Computed values

Formula & Symmetry & System & Functional & Remark & Result \\
\hline
SnLiKS2 & C2/m, monoclinic & under an applied pressure of 3 GPa & DD-RSH-CAM & - & calculated direct band gap 3.140 eV \\
Ba4Tl3InP4 & Cm & - & PET-OMat-S (machine-learned potential) & without LO-TO splitting & top zone-centre optical mode 231 cm-1 \\
AlPd2Y & P63/mmc, hexagonal & under an applied pressure of 12 GPa & PET-OMAD-S (machine-learned potential) & without LO-TO splitting & top zone-centre optical mode 342 cm-1 \\
MgAt2 & P42/nmc, tetragonal & - & rVV10 & - & average volume per atom 43.2 A^3/atom \\